With PBEsol, we obtain for the (001) face of CaInF6 [Fm-3m] (4.3 Å film) a γ_surf of 0.3 J/m2.
Calculations on the (110) face of Pd3CuIn2 [P4/mmm] (6.9 Å film) with r2SCAN yield a γ_surf of 1.0 J/m2.
Calculations on the (110) face of YRhGe [Pnma] (5.4 Å film) with r2SCAN+SOC (remark: doubtful: it includes the strain energy of another functional's geometry) yield a γ_surf of 1.7 J/m2.
With PBEsol, we obtain for the (110) surface of PdCd [P4/mmm] (4.2 Å film) a γ_surf of 1.2 J/m2.
With SevenNet-0 (machine-learned potential), we obtain for the (010) surface of Hf6C5O [C2/m] (14.6 Å film) a γ_surf of 3.4 J/m2.
Calculations on the (11-20) surface of MgPb2SSe2 [P3m1] (10.2 Å film) with PET-OMat-S (machine-learned potential) yield a γ_surf of 0.3 J/m2.
Calculations on the (001) surface of Ru3Rh2CoAl6 [Immm] (12.5 Å film) with r2SCAN yield a γ_surf of 2.4 J/m2.
Calculations on the (110) face of NaRaIrH6 [F-43m] (8.4 Å film) with HSE06 (remark: doubtful: the cells may differ in a second way, such as a distortion that only some of them made, so their differences needn't come from the stated change) yield a γ_surf of 0.4 J/m2.
Calculations on the (010) face of Ti3Ru3Ni2Al2 [Amm2] (8.3 Å film) with WC (remark: doubtful: it includes the strain energy of another functional's geometry) yield a γ_surf of 2.5 J/m2.
Calculations on the (110) surface of B2 ScIr [Pm-3m] (9.0 Å film) with HISS (remark: doubtful: it includes the strain energy of another functional's geometry) yield a γ_surf of 2.3 J/m2.
With HSE06, we obtain for the (10-10) face of Sc3CoIn [P63/mmc] (17.7 Å film) (remark: doubtful: it includes the strain energy of another functional's geometry) a γ_surf of 1.0 J/m2.
With r2SCAN, we obtain for the (010) face of Ag2CuAl2 [Imm2] (3.8 Å film) a γ_surf of 1.2 J/m2.